Simulation summary

crystal & system & method & remark & total energy of the corresponding bulk phase relative to the bulk m-phase (P21/c) [meV per cation] \\
\hline
slab model of the tetragonal Hf$_{0.5}$Zr$_{0.5}$O$_{2}$ (101) surface (P42/nmc, free-standing, 2 cation layers) & indices based on a 3.6 × 3.6 × 5.2 Å unit cell, alternating Hf/Zr layers, 4 substitution(s) of 2 F for one O per 45 Å² on each side & r2SCAN+rVV10 & not checked against measurements & 94.9 \\